Calculated properties

r2SCAN+rVV10 predicts that wurtzite-type GaN with gadolinium substituted on 16.7% of the cation sites ((0001) film, equibiaxial strain -3%, one SQS realization (Ga<sub>40</sub>Gd<sub>8</sub>N<sub>48</sub>), lowest unconstrained path found for polarization switching in 48 f.u.) (remark: not checked against measurements) has a polarisation switching barrier of 99.3 meV per formula unit.